{"compound": "amorphous SiO2 with 4.1 OH per nm²", "system": "reaction C3H9OSi* + H* → C3H10OSi at a full inhibitor layer of hexamethyldisilazane (bound by SiMe3(NHSiMe3) + H* → SiC3H9* + SiC3H11N; 2.8 per nm²), 1.45 nm² cell", "method": "rev-vdW-DF2//r²SCAN+rVV10", "remark": "r2SCAN+rVV10 missed its lab check on layers' densities and losses; a lower path may exist; an unconfirmed saddle; one patch of a glass that a learned potential made; the slab has a lower form", "barrier height [eV]": 1.40}